Simulation summary

PBEsol on HSE06 geometries gives the Va_In–Va_P pair in zincblende indium phosphide (charge +1, spin 1/2, about Cs symmetry, nucleus: P with 4 In at 2.56 Å, 4.09 Å from the atom with the most spin, mean of 2 alike) (remark: the isotropic part lacks core polarization; in a test radical the isotropic part was over 25% off the all-electron value) an A_iso(³¹P) of 23.4 MHz and an anisotropic part of the ³¹P hyperfine tensor, (A∥ − a_iso)/2 of 17.9 MHz. PBEsol on HSE06 geometries predicts that a Pᵢ center in zincblende gallium phosphide (charge 0, spin 1/2, about Cs symmetry, nucleus: P with 4 Ga at 2.33 to 2.37 Å, 4.66 Å from the atom with the most spin, mean of 2 alike) (remark: the isotropic part lacks core polarization; in a test radical the isotropic part was over 25% off the all-electron value) has an A_iso(³¹P) of 78.8 MHz and an anisotropic part of the ³¹P hyperfine tensor, (A∥ − a_iso)/2 of 10.8 MHz. DD-PBE0 on HSE06 geometries gives the As_Si–P_Si pair in alpha-quartz silica (charge +1, spin 1/2, about C1 symmetry, nucleus: P with 4 O at 1.52 to 1.54 Å, part of the defect, 3.14 Å from the atom with the most spin) (remark: this charge is never the stable one; the isotropic part lacks core polarization) an A_iso(³¹P) of -10.9 MHz and an anisotropic part of the ³¹P hyperfine tensor, (A∥ − a_iso)/2 of 5.20 MHz.